{"formula": "TiPt5P", "sg": "P4/mmm", "xc": "hybrid DFT (HSE06)", "E_f [eV/atom]": -0.8}
{"formula": "orthorhombic InB3P2As2", "sg": "Amm2, no. 38", "xc": "hybrid DFT (HSE06)", "E_f [eV/atom]": 0.1}
{"formula": "tetragonal AuPtCa2N", "sg": "P4/mmm, no. 123", "xc": "SevenNet-l3i5 (machine-learned potential)", "E_f [eV/atom]": -0.8}
{"formula": "BaSrCuSb2", "sg": "Cmc21", "xc": "DFT (r2SCAN)", "E_f [eV/atom]": -0.9}
{"formula": "Na2ThSb2", "sg": "P-3m1", "xc": "DFT (r2SCAN)", "E_f [eV/atom]": -0.8}
{"formula": "tetragonal NbZr2YO8", "sg": "I-4, no. 82", "xc": "hybrid DFT (HSE06)", "E_f [eV/atom]": -3.4}
{"formula": "trigonal Zn3BeMg2Te6", "sg": "P3m1, no. 156", "xc": "r²SCAN+SOC", "E_f [eV/atom]": -0.7}
{"formula": "tetragonal BGe2P", "sg": "I-42d, no. 122", "xc": "WC", "E_f [eV/atom]": 0.0}